r2SCAN+rVV10 run on zinc blende Al₀.₇₅Sc₀.₂₅N co-doped with 8.33% Mg and 8.33% Ti on the cation sites, stress-free, one quasi-random Al28Sc12Ti4Mg4N48 cell finished: cell volume normalized per cation site = 23.33 Å3